Q: What does CCSD(T)//ωB97X-D3(BJ) give for the gas-phase dissociation Ru(allyl)I(CO) → Ru(allyl)I + CO (remark: not checked against measurements; some of this molecule's thresholds have a large triples correction)?
A: The bond dissociation energy D_0 is 2.13 eV.